{"compound": "H-LaBO3", "system": "Be_{B} center, under the most favorable growth conditions for the defect", "method": "r2SCAN with HSE06 band edges", "formation energy with the Fermi level at midgap [eV]": -0.25}
{"compound": "gamma-Ge3N4", "space_group": "Fd-3m", "system": "Cr on Ge's site, site 8a at 0.12 0.12 0.12, in equilibrium with the phases into which the crystal would decompose", "method": "r2SCAN with HSE06 band edges", "remark": "further charges may be stable", "formation energy in the +2 charge state with the Fermi level at the valence band maximum [eV]": -0.76, "formation energy in the +1 charge state with the Fermi level at the valence band maximum [eV]": 0.47, "formation energy in the 0 charge state with the Fermi level at the valence band maximum [eV]": 1.68, "formation energy in the -1 charge state with the Fermi level at the valence band maximum [eV]": 4.35, "formation energy in the -2 charge state with the Fermi level at the valence band maximum [eV]": 7.77, "formation energy in the -3 charge state with the Fermi level at the valence band maximum [eV]": 11.85}
{"compound": "bixbyite Sc2O3", "system": "N–vacancy pair moving on the O sublattice, +1 charge state", "method": "RPA+ on r2SCAN's orbitals", "remark": "this method missed its lab check", "three-dimensional diffusion barrier [eV]": 1.68}
{"compound": "3C-SiC", "space_group": "F-43m", "system": "Ge_{C} center", "method": "DFT-HSE06", "(2+/+) charge transition level above the VBM [eV]": 0.04, "(2+/+) charge transition level below the CBM [eV]": 2.19, "(+/0) charge transition level above the VBM [eV]": 0.48}
{"compound": "LaFe4Al8", "space_group": "I4/mmm", "system": "(110) facet, terminated by 2 Al over 2 Al and 2 Fe and, on the other side, terminated by LaFe2 over 2 Al", "method": "DFT-r2SCAN", "average surface energy of the two slab faces [J m⁻²]": 1.78, "mean tensile surface stress averaged over in-plane directions [N/m]": 1.2}
{"compound": "BaMg2P2", "space_group": "P-3m1", "system": "S_{P} center, under the most favorable growth conditions for the defect", "method": "r2SCAN+rVV10 with HSE06 band edges", "formation energy in the +1 charge state with the Fermi level at the valence band maximum [eV]": -1.09, "formation energy in the 0 charge state with the Fermi level at the valence band maximum [eV]": 0.66}
{"compound": "Dy2Ni3B6", "space_group": "Cmmm", "system": "(110) facet, terminated by 2 B over Dy", "method": "DFT-r2SCAN", "half the trace of the surface stress tensor (tensile positive) [N/m]": -0.6}
{"compound": "TiSi2O6", "space_group": "C2/c", "system": "H_{i} center, under the most favorable growth conditions for the defect", "method": "r2SCAN with HSE06 band edges", "remark": "further charges may be stable", "formation energy in the +1 charge state with the Fermi level at the valence band maximum [eV]": -2.41, "formation energy in the -1 charge state with the Fermi level at the valence band maximum [eV]": 7.01}
{"compound": "B2 LaHg", "system": "(111) facet, terminated by half a layer of Hg over La", "method": "DFT-r2SCAN", "vacuum work function [eV]": 3.03}
{"compound": "Cu3VTeS3", "space_group": "R3m", "system": "(11-20) facet, terminated by Cu over S", "method": "DFT-r2SCAN", "energy separation of unfilled surface states below the conduction-band bottom [eV]": 0.18, "half the trace of the surface stress tensor (tensile positive) [N/m]": 0.2}
{"compound": "fcc Pd", "system": "(110) facet, terminated by half a layer of Pd over Pd", "method": "DFT-r2SCAN", "surface energy [J m⁻²]": 1.81, "measured": "Pd (fcc, Fm-3m): mean surface energy = 2.1 J/m²"}
{"compound": "GeSeS", "space_group": "P21/c", "system": "F on S's site, in the growth that favours it most", "method": "r2SCAN+rVV10 with HSE06 band edges", "formation energy with the Fermi level at midgap [eV]": 1.22}
{"compound": "SrZnNi(PO4)2", "space_group": "P-1", "system": "(001) facet, terminated by Sr over O, from the bulk band edges", "method": "DFT-HSE06", "electron affinity [eV]": 0.58}
{"compound": "3R-WS2", "space_group": "R3m", "system": "Mo on W's site, in the growth that favours it most", "method": "r2SCAN+rVV10 with HSE06 band edges", "remark": "further charges may be stable", "formation energy in the 0 charge state with the Fermi level at the valence band maximum [eV]": -0.04}
{"compound": "ordered Hg0.5Cd0.5Se", "space_group": "Cm", "system": "(30-1) facet, terminated by HgCdSe2 over HgCdSe2, from the bulk band edges", "method": "DFT-HSE06", "electron affinity [eV]": 5.35}
{"compound": "CoSb2O3Br2", "space_group": "P-1", "method": "r2SCAN+U+rVV10", "vertical distance between the top and bottom atoms of a layer [Å]": 5.91, "bulk interlayer spacing [Å]": 7.74, "shortest interlayer contact [Å]": 3.75}